DFT results

Within DFT-PBEsol, SmCa (P4/mmm) is found to have an average volume per atom of 37.7 Å³ per atom.
Within DFT-PBEsol, CdBaAsF (No. 129) (+3% uniaxial strain along [001]) is found to have a lowest zone-center optical phonon frequency (negative if imaginary) of 55.52 cm-1.